Computed values

With HSE06+BSE, we obtain for Ga2AlN3 [I-4m2, #119] (-0.75% (110) biaxial strain) a refractive index at 589 nm including excitonic effects of 2.356.
Calculations on zincblende aluminum arsenide with HSE06+BSE yield a refractive index at 589 nm including excitonic effects of 3.411. In experiments on it, the refractive index is 3.2 (300 K).
With HSE06+BSE, we obtain for Sc2InN3 [Immm] (-0.8% biaxial strain in the (010) plane) a refractive index at 589 nm including excitonic effects of 3.068.
Calculations on Ba2HfZrO6 [Fm-3m] (at 20 GPa) with HSE06+BSE yield a refractive index at 589 nm including excitonic effects of 2.214.
Calculations on GaN [Cmc21] with HSE06+BSE yield a refractive index at 589 nm including excitonic effects of 2.415. When GaN (P63mc) is measured, the refractive index is 2.6 (near the band-gap wavelength).
Calculations on Mg2ZnS3 [Cc, #9] with HSE06+BSE yield a refractive index at 589 nm including excitonic effects of 2.325.
Calculations on cubic boron nitride (+1% (111) biaxial strain) with HSE06+BSE yield a refractive index at 589 nm including excitonic effects of 2.258. Measurements on unstrained BN (cubic (zincblende), F-43m) find a refractive index of 2.117 (at 589 nm, 300 K).
Calculations on SrBrCl [F-43m] with HSE06+BSE yield a refractive index at 589 nm including excitonic effects of 1.936.